With r²SCAN+D3(BJ), we obtain for AsS2 in P-3m1 a bulk modulus B<sub>0</sub> of 42 GPa. With GGA-PBEsol, we obtain for hexagonal TaS in No. 194 a bulk modulus B<sub>0</sub> of 218 GPa. With EAM (force field), we obtain for tetragonal Fe<sub>2</sub>Ni<sub>3</sub>Cu in No. 123 a bulk modulus B<sub>0</sub> of 139 GPa. With MACE-MPA-0 (machine-learned potential), we obtain for Ti5SnGa2O2 in Amm2 (remark: doubtful: the cell is unstable against strain in DFT) a bulk modulus B<sub>0</sub> of 125 GPa. Calculations on Cd3Sn2S3Te2 in R3m with PET-OMAD-S (machine-learned potential) yield a bulk modulus B<sub>0</sub> of 59 GPa. Calculations on NaCdF3 in Pm-3m with GGA-PBEsol yield a bulk modulus B<sub>0</sub> of 64 GPa. Calculations on Lu3RuGa2Zn3 in P-62m with HSE yield a bulk modulus B<sub>0</sub> of 82 GPa. Calculations on InLaPd2 in R-3m with PET-MAD-S 1.6 (machine-learned potential) yield a bulk modulus B<sub>0</sub> of 70 GPa. Calculations on tetragonal NiAgIr<sub>6</sub> in No. 123 (with the lattice vectors of PtAgIr<sub>6</sub>) with r²SCAN yield a bulk modulus B<sub>0</sub> of 255 GPa. With SevenNet-l3i5 (machine-learned potential), we obtain for tetragonal Ba<sub>2</sub>AlO<sub>4</sub> in No. 139 a bulk modulus B<sub>0</sub> of 83 GPa. Calculations on AgGa2S3Br in Cm (on the lattice of AgGa2S3I) with PET-MAD-S 1.6 (machine-learned potential) yield a bulk modulus B<sub>0</sub> of 31 GPa. With PET-MAD-S 1.6 (machine-learned potential), we obtain for monoclinic TiTa<sub>3</sub>C<sub>2</sub> in No. 12 a bulk modulus B<sub>0</sub> of 220 GPa. With MACE-MPA-0 (machine-learned potential), we obtain for orthorhombic Ta<sub>3</sub>W<sub>2</sub>Ni in No. 65 a bulk modulus B<sub>0</sub> of 242 GPa. Calculations on orthorhombic Hf<sub>2</sub>N<sub>2</sub>BrI in No. 25 with r²SCAN+D3(BJ) yield a bulk modulus B<sub>0</sub> of 45 GPa. Calculations on Cu2 S4 Ti1 Zn1 in I-4 with GGA-PBEsol yield a bulk modulus B<sub>0</sub> of 88 GPa. With GGA-PBEsol, we obtain for monoclinic SrCd<sub>2</sub>YTe<sub>4</sub> in No. 10 a bulk modulus B<sub>0</sub> of 41 GPa.